First-principles data

compound, system, theory, remark, "polymorph energy of the bulk from which the slab was cut, measured from the monoclinic (P21/c) bulk [meV per cation]"
unsupported (011) thin film of polar orthorhombic HfO2 (space group Pmn21) with a thickness of 5 metal-atom layers, "indexed on a 3.4 × 5.1 × 3.8 Å cell, with 2 × (O replaced by 2 F) on each face per 43 Å² cell, faces named by its polarization as cut", r²SCAN on r²SCAN+rVV10 geometries, not checked against measurements, 125.0
Pca2_1 Hf0.5Zr0.5O2 (011) slab in vacuum (8 cation layers), "spontaneous polarization along c, Hf and Zr on alternating atomic planes, substitutional NH on O sites at 1 per 37 Å² of each surface", r²SCAN on r²SCAN+rVV10 geometries, not checked against measurements, 54.6